## orthorhombic InS (010), 5.3 Å thick layer
PBEsol results
mean NN distance: 2.640 angstrom
slab thickness between the outermost nuclei: 2.855 angstrom
minimum interatomic distance: 2.640 angstrom

## alpha-Si₃N₄, C_N defect (site 3 of 4), 1 out of 16
PBE+D3(BJ) results
net magnetic moment of the simulation cell (spin only): 1 μ_B
largest atomic spin magnetic moment: 0.364 μ_B

## Hf1 O8 Si2 Zr1 (I4̄m2)
MACE-MPA-0 (machine-learned potential) results
mean atomic volume: 11.2 A^3/atom

## Al2 Ga2 O8 Si1 (001) (C2/m), 14.9 Å thick layer
PBE0 results
theoretical band gap: 4.18 eV